DFT results

| Formula | Space group | System | Method | Remark | Result |
|---|---|---|---|---|---|
| AuAg14Bi | Amm2, no. 38 | neutral bismuth on the silver site (site 5 of 7), 32 atoms per supercell | r2SCAN | - | average displacement of first-nearest-neighbor atoms away from the defect site 0.077 Å; maximum host-atom displacement 0.105 Å |
| Ti2AlSn | P4/mmm, no. 123 | neutral aluminum on the tin site, 32 atoms per supercell | LDA | - | density of electronic states g(E) within roughly 0.4 eV on either side of the Fermi level 0.817 states/eV per atom |
| (0 1 0)-oriented Ba3NF3 surface | P21/m, no. 11 | 10.0 Å thick film | r2SCAN | - | electron affinity 0.91 eV |
| SrIr2GaSn | Cmme, no. 67 | lead at the tin position, 1 of 6 replaced | r2SCAN | - | density of electronic states g(E) within roughly 0.4 eV on either side of the Fermi level 0.414 states/eV per atom |
| (1 0 1)-oriented TaNb4Mn5 surface | P4/mmm, no. 123 | 5.9 Å thick film | r2SCAN | - | vacuum work function 3.87 eV |
| spinel Ni2GeO4 | - | silicon at the nickel position, 1 of 8 replaced | r2SCAN | - | calculated widest DOS gap near the Fermi level EF 0.704 eV; calculated electronic gap between occupied and empty levels 0.704 eV |
| BaPd5Ga2 | Immm, no. 71 | gold at the palladium position (9-fold site), 1 of 20 replaced | r²SCAN+SOC | - | density of electronic states g(E) within roughly 0.4 eV on either side of the Fermi level 0.331 states/eV per atom |
| CdHg5S6 | P1, no. 1 | neutral vacant mercury site (site 3 of 3), pure-element reservoirs, 24-atom supercell | LDA | - | E_form 2.20 eV |
| Ge6SSeTe4 | Pm, no. 6 | neutral selenium self-interstitial, pure-element reservoirs, 24-atom supercell | r2SCAN | - | E_form 1.20 eV |
| (0 0 1)-oriented GaAlCl4 surface | P21/c, no. 14 | 9.4 Å thick film | HSE12 | - | calculated VBM–CBM gap 5.67 eV |
| In2SeS | Pmn21 | sheet, 1 layer | HSE06+D3 | - | electron affinity 4.11 eV |
| La3NiInSbS6 | P1, no. 1 | dopants on mutually distant sites | r²SCAN+rVV10 | doubtful: the reference from which the result counts may be unsound | pair interaction energy E_int (negative values indicate attraction) -1.573 eV |
| TiTa2AlC2 | P63/mmc, no. 194 | tin at the aluminum position, 1 of 8 replaced | PBEsol | - | density of electronic states g(E) within roughly 0.4 eV on either side of the Fermi level 0.287 states/eV per atom |
| (11-20)-oriented PdNi5 surface | P-3m1, no. 164 | 7.6 Å thick film | r²SCAN+rVV10 | - | vacuum work function 4.41 eV |
| NaMg15C24 | Cm | - | mBEEF | doubtful: the moment doesn't fit the electron count, so bands are partly filled on this k-mesh | largest atomic spin magnetic moment 0.079 μB |
| Pb2CdS2Se | I4/mmm | Ga substituting for Pb, 1 in 10 | HSE06 | - | substitution energy 0.73 eV |